DFT results

Formula & Symmetry & Case & Method & Result \\
\hline
GaS & R-3m & +2.25% shear strain between [1-100] and [0001] & PET-OMat-S+D3(BJ) (machine-learned potential) & energy relative to the unstrained cell 0.351 meV/atom; shear stress 0.212 GPa \\
monoclinic Be3CdMg2Se6 & C2, monoclinic & - & r2SCAN+D4 & calculated band gap 2.97 eV \\